Computed values

Q: What does r²SCAN give for CuIn$_2$AsSe$_2$(100) [I-4m2, #119] (6.3-Å-thick slab)?
A: The mean nearest-neighbor separation is 2.500 angstrom, the film thickness (nucleus to nucleus) is 4.811 angstrom and the shortest interatomic distance is 2.365 angstrom.

Q: What does r²SCAN give for the (110) surface of Ru2Co2NiSi10 [C2/m] (9.1 Å film)?
A: The mean nearest-neighbor separation is 2.291 angstrom, the film thickness (nucleus to nucleus) is 8.601 angstrom and the shortest interatomic distance is 2.198 angstrom.

Q: What does r²SCAN give for Hf$_4$Pd(110) [I4/mmm, #139] (4.5-Å-thick slab)?
A: The mean nearest-neighbor separation is 2.756 angstrom, the film thickness (nucleus to nucleus) is 2.132 angstrom and the shortest interatomic distance is 2.657 angstrom.

Task: estimate the PBEsol result for a (110)-cut slab of Fe$_2$CuAl$_3$ (about 8 Å thick, with manganese in place of the outermost copper).
Answer: mean nearest-neighbor separation 2.482 angstrom, geometric thickness (center to center of the outermost atoms) 6.787 angstrom and nearest-neighbour distance from a substitution site to the rest of the slab 2.582 angstrom

Task: estimate the r²SCAN result for a 2D sheet of WMoTe$_2$SSe.
Answer: mean nearest-neighbor separation 2.531 angstrom, geometric thickness (center to center of the outermost atoms) 3.807 angstrom, lattice parameter a 3.400 angstrom, b-axis lattice constant 5.848 angstrom, mean separation ⟨d⟩ between sulfur and its 3 closest neighbors 2.412 angstrom and mean separation ⟨d⟩ between tellurium and its 3 closest neighbors 2.729 angstrom

Task: estimate the r²SCAN result for the (001) surface of TiNb2Si6 [C222] (6.6 Å film).
Answer: mean nearest-neighbor separation 2.549 angstrom, film thickness (nucleus to nucleus) 4.359 angstrom and shortest interatomic distance 2.537 angstrom

Task: estimate the r²SCAN result for Nb$_4$W$_5$(100) [I4/mmm, #139] (14.4-Å-thick slab).
Answer: mean nearest-neighbor separation 2.714 angstrom, film thickness (nucleus to nucleus) 12.75 angstrom and shortest interatomic distance 2.545 angstrom

Task: estimate the PBEsol result for RuFeRhGa(110) [F-43m, #216] (8.4-Å-thick slab).
Answer: mean nearest-neighbor separation 2.517 angstrom, film thickness (nucleus to nucleus) 6.590 angstrom and shortest interatomic distance 2.462 angstrom

Q: What does r²SCAN give for CaF2-type PtAl$_2$(311) (3.6-Å-thick slab)?
A: The mean nearest-neighbor separation is 2.404 angstrom, the film thickness (nucleus to nucleus) is 2.492 angstrom and the shortest interatomic distance is 2.387 angstrom.

Task: estimate the r²SCAN result for Ca$_5$Ag(110) [P4/mmm, #123] (8.0-Å-thick slab).
Answer: mean nearest-neighbor separation 3.471 angstrom, film thickness (nucleus to nucleus) 5.494 angstrom and shortest interatomic distance 3.049 angstrom

Task: estimate the r²SCAN result for NbMn$_4$P$_2$(001) [P4$_2$/mnm, #136] (5.4-Å-thick slab).
Answer: mean nearest-neighbor separation 2.235 angstrom, film thickness (nucleus to nucleus) 3.910 angstrom and shortest interatomic distance 2.013 angstrom

Task: estimate the r²SCAN result for YPd$_4$Sb$_2$(001) [P4$_2$/mnm, #136] (8.6-Å-thick slab).
Answer: mean nearest-neighbor separation 2.704 angstrom, film thickness (nucleus to nucleus) 6.837 angstrom and shortest interatomic distance 2.605 angstrom